| formula | space group | method | mean energy of the filled oxygen p states [eV] |
|---|---|---|---|
| Ba₃RhO₅ | P4/mmm | r2SCAN meta-GGA | -2.50 |
| LiRe₄O₁₂ | I4/mmm | r2SCAN meta-GGA | -5.24 |
| cubic perovskite SrTaO₃ | - | DFT (PBEsol) | -6.43 |
| monoclinic ReO2 | P21/c | r2SCAN meta-GGA | -6.42 |
| BaTaO₃ | Pm-3m | r2SCAN meta-GGA | -6.42 |
| CaNbO₃ | Pnma | r2SCAN meta-GGA | -6.20 |